Formula; Symmetry; System; Functional; Remark; Eigenvalue of A(²⁹Si) closest to zero [MHz]; Median-magnitude eigenvalue of A(²⁹Si) [MHz]; Largest-magnitude principal value of the ²⁹Si hyperfine tensor [MHz]
diamond cubic Si; -; substitutional tellurium dopant (Te_Si), charge +1, spin 1/2, about Td symmetry, nucleus: Si with 4 Si at 2.35 to 2.36 Å, 3.64 Å from the atom with the most spin, mean of 12 alike; HSE06; "probably depends on the cell's size; sensitive to the k-mesh; the isotropic part lacks core polarization"; -5.22; -5.79; -6.38
4H-SiC; -; vacancy–vacancy complex (V_C–V_C), 4H polytype, charge -1, spin 1/2, on the quasi-cubic site of C and the quasi-cubic site of C, about C1 symmetry, nucleus: Si with 4 C at 1.88 to 1.89 Å, 3.05 Å from the atom with the most spin; HSE06; the isotropic part lacks core polarization; -24.0; -24.7; -31.3
beta-Si3N4; -; hydrogen at an interstitial site (H_i), charge 0, spin 1/2, about C3h symmetry, nucleus: Si with 4 N at 1.73 to 1.74 Å, 3.96 Å from the atom with the most spin, mean of 6 alike; HSE06; "this charge is never the stable one; the isotropic part lacks core polarization"; 0.01; 0.63; 0.68
quartz (SiO2); P3_221; vacancy–carbon complex (V_Si–C_Si), charge -3, spin 1/2, about C1 symmetry, nucleus: Si with 4 O at 1.60 to 1.64 Å, 1.6 Å from the atom with the most spin; HSE06; "HSE06, which gave the structure, may spread the hole too far; the isotropic part lacks core polarization"; 28.5; 34.3; 36.4
ZrSiO4; I41/amd; vacancy of Zr, charge +1, spin 1/2, about C1 symmetry, nucleus: Si with 4 O at 1.60 to 1.70 Å, 1.7 Å from the atom with the most spin; HSE06; "the state is in doubt; the isotropic part lacks core polarization"; 30.7; 33.4; 34.3
sinoite (Si2N2O); -; antimony-for-silicon substitution (Sb_Si), charge 0, spin 1/2, about C1 symmetry, nucleus: Si with 1 O at 1.63 Å and 3 N at 1.69 to 1.72 Å, 3.07 Å from the atom with the most spin; HSE06; the isotropic part lacks core polarization; 6.68; 8.76; 9.48
zinc-blende SiGe; F-43m; vacancy–boron complex (V_Si–B_Ge), an ordered alloy, charge -1, spin 1, about C3v symmetry, nucleus: Si with 4 Ge at 2.40 to 2.42 Å, 2.42 Å from the atom with the most spin, mean of 6 alike; HSE06; "the ground state is unsure; the isotropic part lacks core polarization"; -11.6; -12.6; -21.5